Simulation summary

When trigonal AgCuAl [P3m1, No. 156] (strained +2.25% in shear between [1-100] and [11-20]) is calculated with DFT-PBEsol (remark: doubtful: the k-mesh, or the interpolation on it, may be too coarse), the D(E) averaged from about 0.2 eV below to about 0.2 eV above EF is 0.294 states/eV per atom.

When trigonal Zr2Si3C3Sn2 [P3m1, No. 156] is calculated with WC, the D(E) averaged from about 0.2 eV below to about 0.2 eV above EF is 0.532 states/eV per atom.

We ran DFT (LDA) on monoclinic Pb4C3Ge [Cm, No. 8] and found that its D(E) averaged from about 0.2 eV below to about 0.2 eV above EF is 0.359 states/eV per atom.

When tetragonal Pb2HfTiO6 [I4/m, No. 87] is calculated with DFT-PBE (remark: doubtful: it includes the strain energy of another functional's geometry), the enthalpy of formation is -2.47 eV per atom.

We ran PET-OMat-S (machine-learned potential) on HfZrTi2O8 [C222] (+1.5% biaxial strain in the (001) plane) and found that its V/N is 13.2 Å³ per atom.

We ran DFT (r2SCAN) on monoclinic ThTi2O6 [C2/c, No. 15] (under uniaxial strain of -0.5% in the [010] direction) and found that its average electron effective mass is 2.96 m0.

When CaCu5-type LaNi5 [P6/mmm, No. 191] is calculated with DFT-PBE, the net magnetization is 0.23 Bohr magnetons per atom.

When rhombohedral Zn6TeSe5 [R32, No. 155] (same cell size and shape as Mn6TeSe5) is calculated with DFT-PBE, the mean NN distance is 2.614 angstrom and the mean distance between the zinc site and the 8 closest atoms is 2.814 angstrom.